Calculated properties

1. IrF₆ on Al/Ir-terminated IrAl(110) with 3.9 preadsorbed Al atoms/nm², periodic surface cell of 1.02 square nanometres: rev-vdW-DF2 (remark: this method missed its lab check on clean surfaces; an adsorbed state may be short-lived; it may split as it lands) adsorption energy (negative if bound) -7.78 eV